First-principles data

[RPBE//rev-vdW-DF2] *AlH2 → *AlH + *H over W(110) (remark: this method puts whole depositions too far uphill): reaction energy with each species adsorbed separately = -0.06 eV
[HSE06 (relaxed in HSE06)] one excess H2O in molecular or dissociated (2 OH) form in a-InGaZnO (In/Ga/Zn = 4/1/1), at a site beside a void where it rests at charge 0 as two hydroxyls, with O bonded to Ga at 1.86 Å, In at 2.19 Å, and O bonded to Zn at 2.10 Å, In at 2.25 Å, In at 2.27 Å (remark: a learned potential made the glass; not checked against measurements, and a related check on crystals missed; one site in one model): E_2OH − E_molecule = -0.56 eV
[ωB97X-D3(BJ)] gaseous Rh(CO)3(NO)⁺, doublet, cation of: tricarbonyl(nitrosyl)rhodium: Rh Hirshfeld charge = 0.30 e, Hirshfeld q_min(CO ligand) = 0.15 e, maximum Hirshfeld partial charge among the CO ligands = 0.17 e, Hirshfeld charge on the nitrosyl ligand = 0.21 e, unpaired spin population on rhodium from Hirshfeld analysis = 0.10, lowest CO ligand spin population (Hirshfeld) = 0.01
[GGA-PBEsol] ZrAs (Fm-3m) (remark: the lattice has imaginary phonons at 295 K in one or more functionals): unit cell dimension a = 5.403 angstrom; vs measured: a = 5.434 Å (B1)
[ωB97X-D3(BJ)] gaseous CaCl⁺, singlet, cation of: calcium monochloride: Ca Hirshfeld charge = 1.30 e, Cl Hirshfeld charge = -0.30 e
[HSE06 on r²SCAN+rVV10 geometries] a parallel bilayer of MoS2 in AbA BcB stacking, under a vertical pressure of 8 GPa, sites lettered from the bottom, anions in capitals (remark: not checked against measurements): valence-band splitting Δ_v(K) between the two highest bands = 156 meV, avg. ESP at upper-layer atoms minus avg. ESP at lower-layer atoms = -132.3 mV
[rev-vdW-DF2] the reaction POF3* → PF3* + O* on Ru(0001) (remark: this method missed its lab check): E_TS − E_IS, with the adsorbed reactant as initial state = 0.01 eV, TS energy vs. gas-phase reactant = -0.93 eV
[HSE06//r²SCAN+rVV10] initially clean, siloxane-terminated α-quartz SiO2(0001) with 0.7 O/nm² replaced by F (2 F per O), periodic surface cell, 1.44 nm² in area: E_HOMO of the slab's top half (vs. vacuum level) = -9.91 eV, LUMO level of the upper half of the slab relative to vacuum = -1.44 eV
[r²SCAN+rVV10] Si0.5Ge0.5(100)-(2×1), with one F on each dimer atom, etch step (*Ge)SiF3 + H(g) → *Ge• + SiHF3(g) (H• breaking the last Si-Ge back bond, from the Si side; once the site has reacted with 2 F2), at a site where one Si atom starts bonded to F at 1.56, F at 1.59, F at 1.59, Ge at 2.36 Å, 1.22 nm² cell (remark: not checked against measurements; one random arrangement of the alloy): reactant adsorption energy before reaction (negative means binding) = -0.06 eV, reaction energy at infinite separation of both reactants and products = -1.56 eV
[ωB97M-V//ωB97X-D3(BJ)] the gas-phase dissociation Sn(OH)(dmamp) → Sn(OH) + dmamp, dmamp: 1-dimethylamino-2-methyl-2-propoxo (remark: not checked against measurements): BDE at 0 K = 4.21 eV
[scalar-relativistic r²SCAN] two-atom system of uncharged Sn and Hf in free space, Φ = V/V_C, with V_C the bare-nucleus Coulomb repulsion, lowest electronic state found (remark: not checked against measurements; lacks spin-orbit coupling, which matters here): screening function at an interatomic distance of 1.8 Å = 0.000299, screening function at an interatomic distance of 2 Å = 8.62e-05, screening function at an interatomic distance of 2.2 Å = -3.04e-05, screening function at an interatomic distance of 2.4 Å = -8.55e-05
[LAK on r²SCAN geometries] amorphous InGaZnO_x (In/Ga/Zn molar ratio 4/2/3), In atom (bonded to 6 O; 3.79 Å from the defect) at an O vacancy (charge 0; the missing O was bonded to 1 In, 1 Ga and 1 Zn; nearest metals Ga at 1.5 Å, Zn at 1.6 Å, In at 2.1 Å, In at 3.2 Å and In at 3.4 Å) (remark: such values missed their lab check, which had only other elements; a learned potential made the glass): ¹¹⁵In quadrupolar coupling constant C_Q = 134 MHz
[RPBE//rev-vdW-DF2] breakdown of CH3C(N)NC already adsorbed on Al/Co-terminated CoAl(110) into CH3CN* and CN* (remark: the program warned about an electronic state): E_TS − E_IS, with the adsorbed reactant as initial state = 1.03 eV
[DLPNO-CCSD(T)/CBS//B3LYP-D4 plus ωB97M-V/SMD solvation] aqueous cleavage of the Ge-O bond of GeH2(SiH3)-OH (a cluster model of SiGe) by OH⁻, associative attack at 1 molar etchant, with 3 more water molecules included explicitly (remark: this method missed its lab check): maximum Gibbs energy rise from the reactants or any minimum to a later transition state at 25 °C = 49.2 kJ mol⁻¹, log10(k_Eyring/s⁻¹) per bond at 25 °C with 1 mol/L etchant = 4.2
[HISS + transition-state theory with a kT/h prefactor] O vacancy close to the Al0.25Ga0.75N(0001)/Al2O3 interface, 0.8 Å into the amorphous Al2O3 from interface 1, the Ga face, (0001), of Al0.25Ga0.75N against Al2O3, total charge 0, reaction: the O vacancy + H2 → 2 H on its cations (remark: one path at one site in one model; an end point may not be fully relaxed; more than one step, with one saddle converged; not checked against measurements): log10(k_f/s⁻¹) with zero-point energy correction at 125 °C = 5.2, log10(k_f/s⁻¹) with zero-point energy correction at 400 °C = 8.6
[PBEsol on HSE06 geometries] monoclinic zirconia, nitrogen at an interstitial site, charge -2, spin 1/2, about C1 symmetry, nucleus: O with 3 Zr at 2.04 to 2.15 Å, 2.51 Å from the atom with the most spin (remark: this charge is never the stable one): ¹⁷O isotropic hyperfine coupling constant = -9.36 MHz, anisotropic ¹⁷O hyperfine coupling constant b (A∥ = a + 2b) = -8.43 MHz, Voronoi spin population of the atom = 0.053 electrons
[scalar-relativistic Hartree-Fock] two-atom system of uncharged Sn and Pb in free space, lowest-energy state found, with respect to the isolated atoms (remark: not checked against measurements; lacks spin-orbit coupling, which matters here): interatomic potential at 2 Å = 5.536 eV, interatomic potential at 2.2 Å = 1.893 eV, interatomic potential at 2.4 Å = 0.285 eV
[r²SCAN] silicon at the Σ5 [001](210) symmetrical tilt grain boundary in fcc rhodium, solute concentration per unit boundary area: 1.24 nm⁻² (remark: this method missed its lab check): most negative segregation energy among the sites, from the most stable site in bulk Rh (negative = attractive) = -0.92 eV
[HSE06-D3//r²SCAN+rVV10] GaMe3 adsorbed on hydroxylated α-Al2O3(0001), with 15.3 bridging OH per nm², coverage 0.73 × 10¹⁴ cm⁻², molecular state (remark: not checked against measurements): energy of adsorption, negative when adsorption is favorable = -1.24 eV
[ωB97M-V//ωB97X-D3(BJ)] gas-phase dissociative electron attachment e⁻ + SnCl2(NEtMe) → SnCl2⁻ + NEtMe (remark: not checked against measurements): 0 K thermochemical threshold energy = -0.57 eV
[transition-state theory with Eckart tunneling on PW6B95-D3(BJ)//ωB97X-D3(BJ)] the gas-phase addition RuOF4 + NH3 → Ru(NH2)(OH)F4 (remark: not checked against measurements; spin-contaminated; needs a change of spin, so may be far slower; may be far slower at low pressure): log10 of the high-pressure rate constant k_∞ (cm³ molecule⁻¹ s⁻¹) on the triplet potential energy surface at T = 100 °C = -24.6, log10 of the high-pressure rate constant k_∞ (cm³ molecule⁻¹ s⁻¹) on the triplet potential energy surface at T = 200 °C = -22.3, log10 of the high-pressure rate constant k_∞ (cm³ molecule⁻¹ s⁻¹) on the triplet potential energy surface at T = 300 °C = -20.6, log10 of the high-pressure rate constant k_∞ (cm³ molecule⁻¹ s⁻¹) on the triplet potential energy surface at T = 400 °C = -19.3
[HSE06-D3//r²SCAN+rVV10] SiCl4 adsorbed on GaN(0001), with three F for every four top Ga atoms, coverage 0.95 per nm², intact (remark: not checked against measurements; partly dissociated, with a bond stretched by over 18%; the slab has an unscreened polarization field; at best metastable, as a reacted form is lower in r2SCAN+rVV10; a bond of the surface opens): energy of adsorption, negative when adsorption is favorable = -1.40 eV
[ωB97X-D3(BJ)] gaseous W(NHSiH2NHSiH2Cl)Cl4: net dipole moment = 2.12 D
[CCSD(T)//ωB97X-D3(BJ)] gas-phase ion-pair formation e⁻ + InMe → In⁺ + CH3⁻ + e⁻ (remark: not checked against measurements): 0 K thermochemical threshold energy = 7.90 eV